DFT results

crystal, space group, system, theory, remark, result
wurtzite GaN, P63mc, "Be on Ga's site, charge -1, no free-carrier scattering, 1e20 defects/cm³, averaged over directions", PBEsol (partly with r2SCAN force constants) + T-matrix and Boltzmann transport, the same calculation in r2SCAN missed its lab check on dopants that give free carriers; the defect's scattering is probably a little low, κ_lat at 300 K with boundary scattering (L = 20 nm) 16.9 W/(m·K); κ_lat at 300 K with boundary scattering (L = 100 nm) 40.1 W/(m·K); κ_lat at 300 K with boundary scattering (L = 1000 nm) 85.6 W/(m·K)
adsorbed NH2 on Mo(110) with preadsorbed F at 10.7 atoms/nm², -, supercell area of 1.12 nm², rev-vdW-DF2, the layer has a lower arrangement that the search missed, minimum bond length from adsorbed-species nitrogen to surface molybdenum 2.13 Å; largest N-H bond length inside the adsorbate 1.03 Å
"process e⁻ + AlF(OH) → AlF + OH⁻ (dissociative attachment, gas phase)", -, -, r2SCAN-D4//ωB97X-D3(BJ), not checked against measurements, thermochemical threshold E_th(0 K) 1.90 eV
isolated neutral Ne–Mn atom pair, -, "lowest electronic state found, relative to the separated-atom limit", scalar-relativistic CCSD(T), not checked against measurements, pair potential V(r) at r = 2.6 Å 0.246 eV; pair potential V(r) at r = 2.8 Å 0.149 eV; pair potential V(r) at r = 3 Å 0.087 eV; pair potential V(r) at r = 3.25 Å 0.041 eV
Al3Ti, "I4/mmm, No. 139", "V_Ti–F complex, F adjacent to 3 Al, relative to the defect-free crystal and gas-phase F2, pure Ti as reservoir for the removed Ti", RPBE on rescaled r2SCAN geometries, not checked against measurements, heat of solution without zero-point correction -0.18 eV; solution energy including r2SCAN zero-point energy -0.17 eV
amorphous SiO2 with one OH group to six Si (modelled as Si36O75H6), -, "one CO molecule, at one cell's bottleneck, in a ring of 7 Si and 7 O atoms, centred 2.08 Å from the nearest atom of the undisturbed glass, closest contact O to O 2.45 Å", transition-state theory on r2SCAN+rVV10, not checked against measurements; the glass is a bond-switching model; uncertain by an order of magnitude or more; a real film may be far more permeable, "log_10 of the 25 °C dilute-gas permeability through that cell, expressed in mol s⁻¹ m⁻¹ Pa⁻¹ -32.9; log_10 of the 200 °C dilute-gas permeability through that cell, expressed in mol s⁻¹ m⁻¹ Pa⁻¹ -26.4; log_10 of the 400 °C dilute-gas permeability through that cell, expressed in mol s⁻¹ m⁻¹ Pa⁻¹ -23.1"
h-BN, -, "nearest-neighbor H_i–V_B pair, at the measured lattice, charge 0, spin 1, about C2v symmetry", r2SCAN on HSE06 geometries, -, summed spin population Σρ(B) 0.03 electrons; summed spin population Σρ(H) 0.08 electrons; summed spin population Σρ(N) 1.89 electrons
gaseous PH(NCO), -, name: hydrido(isocyanato)phosphorus, ωB97M-V//ωB97X-D3(BJ), not checked against measurements, adiabatic ionization energy (AIE) 8.43 eV
Ru(0001)-(2×2) with 0.25 ML of O in hcp sites, -, "C atom (in C7H9; bonded to H and 2 C, and to Ru of the surface; C-C 1.46 Å, C-surface Ru 2.15 Å) of the adsorbed product of the step Ru(EtCp)2 → Ru(EtCp)* + EtCp*, adsorbate coverage of 0.99 per nm²", r2SCAN+rVV10, the product may have lower forms, d(C–H) 1.08 Å; vertical position with respect to the top non-H surface atom prior to adsorption 1.1 Å
gaseous FeCl(CO)4, -, name: tetracarbonylchloroiron, ωB97M-V without VV10//ωB97X-D3(BJ), -, permanent dipole moment 3.46 D
HfZrO4, Pc, "Ga on Hf's site, net spin 1 μB at charge -2 and 0 μB at charge -3", HISS, one charge is never the lowest (negative U); the same atoms are lower as another defect; the host also self-traps holes; such values missed their lab check, vertical photoluminescence energy for hole capture at charge -3 4.39 eV
reaction Nb(N(CH3)2)5(g) + 19/2 SiH2Cl2(g) → NbSi2(s) + 4 SiHCl3(g) + 7/2 SiCl2(g) + 5 HCN(g) + 10 H2(g) + 5 CH4(g), -, -, ωB97M(2) with measured sublimation enthalpies and rev-vdW-DF2's formation energy of the solid, the same calculation in ωB97M-V missed its lab check, ΔH(298 K) of reaction 7.52 eV
gas-phase dissociation TaCl5(PMe3)⁻ → TaCl4(PMe3) + Cl⁻, -, -, ωB97M-V//ωB97X-D3(BJ), not checked against measurements, E_diss at 0 K 2.39 eV
InP, -, "migration of the oxygen interstitial, path: the lowest for long-range travel, charge 0", HSE, -, migration barrier E_m 2.47 eV
interstitial chlorine in amorphous indium gallium zinc oxide (In:Ga:Zn = 1:4:1), -, "E_F = E_CBM, with respect to ½Cl2, site geometry at charge -1: chloride ion, d(Cl–Zn) = 2.33 Å, d(Cl–In) = 2.71 Å", HSE, a learned potential made the glass; not checked against measurements; one site in one model, "defect formation energy, q = -1 -1.10 eV"
"La-substituted GaN in the layered hexagonal phase, kept flat, with La at 8.33% cation-site occupancy", -, "epitaxially strained to the (0001) plane of the wurtzite phase at -3% biaxial strain, single Ga44La4N48 SQS", r2SCAN+rVV10, -, cell volume per cation 25.90 Å3; c/a 1.912; average biaxial film stress σ_f (compressive negative) -11.4 GPa
amorphous In-Ga-Zn oxide (In:Ga:Zn = 1:3:6), -, "O atom (bonded to 1 Ga and 2 Zn; 2.88 Å from the defect) at an O vacancy holding one H (charge +1; as H on metal; the missing O was bonded to 1 In and 2 Zn; nearest metals Zn at 1.9 Å, In at 2.1 Å, Zn at 2.4 Å, Zn at 3.0 Å and Zn at 3.0 Å)", LAK on r2SCAN geometries, "such values missed their lab check; a learned potential made the glass; the sign means little, as η is near 1", ¹⁷O C_Q 1.84 MHz
single Hf atom on freestanding monolayer 1H-MoS2 with a V_Mo defect, -, "adsorption minimum, periodically repeated 80-atom sheet", HSE06+rVV10 on r2SCAN+rVV10 geometries, -, HOMO energy relative to the vacuum level on the atom's side -6.31 eV; E_LUMO − E_vac (atom side) -5.65 eV
gas-phase reaction Al(SiCl3)Cl2 → AlCl2 + SiCl3, -, -, a collision-limit estimate on PBE0-D3(BJ), not checked against measurements, "maximum possible log10 k∞ at 200 °C, k∞ in s⁻¹ -12.4; maximum possible log10 k∞ at 300 °C, k∞ in s⁻¹ -7.0; maximum possible log10 k∞ at 400 °C, k∞ in s⁻¹ -3.2"
MgO, -, "nearest-neighbor V_O–V_Mg pair, lowest formation energy configuration for each q", DD-r2SCAN, not checked against measurements, "V_rel (q = 0) 3.8 Å3; biaxial strain coefficient of the defect formation energy ((001) plane, tensile positive), lowest value over all orientations, charge state 0 -122 meV/%; biaxial strain coefficient of the defect formation energy ((001) plane, tensile positive), highest value over all orientations, charge state 0 -30 meV/%; strain derivative of the defect formation energy for uniaxial stress along [110] (tensile strain positive), charge state 0, minimum over defect orientations -57 meV/%; strain sensitivity of the defect formation energy under [110] uniaxial tensile stress, signed maximum over orientations (q = 0) -14 meV/%"
O2 on TiN(111) covered by a full layer of O at the positions the next N atoms would take, -, "coverage 1.08 per nm², reacted: split into 2 × O (on Ti), 1 O-O bond opened", vdW-DF2, not checked against measurements; an idealized termination; other products may be lower, "adsorption energy with surface reaction, referenced to the gas-phase molecule (exothermic negative) -6.11 eV"
monoclinic Ga2O3, -, "nearest-neighbor O_i–O_i pair, charge -1, spin 1/2, about Ci symmetry, nucleus: Ga with 4 O at 1.84 to 1.88 Å, 2.48 Å from the atom with the most spin, mean of 2 alike", PBEsol on HSE06 geometries, this charge is never the stable one; the isotropic part lacks core polarization, Fermi contact term for ⁶⁹Ga -5.88 MHz; ⁶⁹Ga anisotropic hyperfine parameter b (A∥ = a + 2b) 0.96 MHz
Al(N(CH3)2)Br_ads → Al(N(CH3)2)_ads + Br_ads on Al3Ta(110) (Al termination), -, -, rev-vdW-DF2, -, "TS Al···Br distance (bond cleavage) 3.55 Å; magnitude of the imaginary vibrational wavenumber at the saddle point, slab kept rigid 31 cm⁻¹; net charge on the adsorbate at the saddle point (Bader partitioning) -0.98 e; zero-point energy contribution to the forward activation barrier -0.02 eV"
wz-Al0.67Sc0.33N with a cation-site Ga concentration of 8.33%, -, "(0001) epitaxial film, -1% biaxial strain, alloy modeled by one Al28Sc16Ga4N48 SQS", r2SCAN+rVV10, -, effective coordination number of nitrogen 3.8; mean interatomic distance from N to its bonded neighbors 1.944 Å
a-As2Se3, -, "reaction As-As + H2O → As-OH + H-As of one molecule with one As-As bond, at one 2.48 Å bond picked as typical, with the attacked As bonded to 2 Se and 1 As, and the leaving As to 2 Se and 1 As at angles of 87° and 88° to the bond", PBE0-D3(BJ) on r2SCAN+rVV10 geometries, "barely checked against measurements; a learned potential made the glass; other bonds change too; probably about 0.2 eV too low, to judge by coupled cluster on molecules", transition-state energy relative to the gas-phase molecule and pristine glass 1.84 eV; transition-state energy above the molecule's lowest state beside the bond 2.29 eV
bare Cu(111), -, "full inhibitor layer of phenol (bound by phenol → C6H5O* + ½ H2), 1.48 nm² cell, 4.7 molecules per nm²", RPBE//r2SCAN+rVV10, r2SCAN+rVV10 missed its lab check on layers' densities and losses; the full layer is bonded otherwise than a lone molecule, average reaction energy per molecule 0.90 eV; re-adsorption reaction energy of the least strongly bound molecule 1.55 eV
gaseous SiF3(NH3), -, name: amminetrifluorosilicon, B2GP-PLYP-D3(BJ)//ωB97X-D3(BJ), not checked against measurements, "IP_vert 8.22 eV; adiabatic ionization energy (AIE) 5.44 eV; vertical electron affinity 0.62 eV; EA (adiabatic, anion made up of loosely associated fragments) 2.17 eV; anion vertical detachment energy (anion consists of loosely bound fragments) 3.45 eV"
polar orthorhombic (Pca21) ZrO2 with Ca on 3.12% of the cation sites and compensating vacancies on 1.56% of the O sites, -, "(001) film at 0% biaxial strain, one quasi-random Zr31CaO63 cell, uniform polarization reversal with oxygen crossing the cation planes, through Pbcm", r2SCAN+rVV10, this method missed its lab check; real films switch at far lower fields, "intrinsic coercive field from max. dE/dP along the path, forward switching 14.8 MV/cm; intrinsic coercive field for backward switching, from the steepest slope of the energy path 14.8 MV/cm"
isolated neutral Cr–Au atom pair, -, "lowest state found, head-on (180° c.m. scattering), c.m. energies", scalar-relativistic LDA, not checked against measurements, minimum approach distance at an energy of 1000 eV 0.646 Å; minimum approach distance at an energy of 3000 eV 0.4651 Å
Sc-site Ti at the [001] symmetric tilt Σ5 (210) boundary in the L1₂ intermetallic Al3Sc, -, "energetically preferred site, 1.12 nm² of boundary area per solute atom", r²SCAN, -, d_min(Ti-Al) at the Ti solute 2.75 Å; site volume of the Ti solute from Voronoi tessellation 17.1 Å3
bare Cu(111) versus amorphous SiO2 with 4.1 OH per nm², -, "initial uptake of tetraisopropoxohafnium after the inhibitor (dimethylamino)trimethylsilane (100 Pa; a full layer wherever it stays), precursor at 10 Pa", transition-state theory on rev-vdW-DF2//r2SCAN+rVV10 (no better than guessing on published processes), "this method missed its lab check on sticking probabilities; first steps on ideal surfaces, not a film's selectivity; one patch of a glass that a learned potential made; the limits are for a further step that takes 1 s or no time; the slab has a lower form; this approach missed its lab check on selectivity; uptake on Cu(111) may be too high; uptake on SiO2 may be too high", "lower bound on log10 of the ratio of uptake rates, Cu(111) to SiO2, at 150 °C 17.1; lower bound on log10 of the ratio of uptake rates, Cu(111) to SiO2, at 250 °C 14.3; upper bound of log_10(r_Cu(111)/r_SiO2), r = uptake rate, at 150 °C 19.9; upper bound of log_10(r_Cu(111)/r_SiO2), r = uptake rate, at 250 °C 17.5"
Al7BN8, "Cm, No. 8", "Ti_Al, alloy with ordered site occupancy, 4b crystallographic site with 4 adjacent nitrogen atoms, 1.90 Å away on average", DD-RSH-CAM, less sure for a partly filled d or f shell; the carriers may be the host's own; a charge may not be stable; this method missed its lab check, (1-/2-) charge transition level above the VBM 5.27 eV; (1-/2-) charge transition level below the CBM 0.64 eV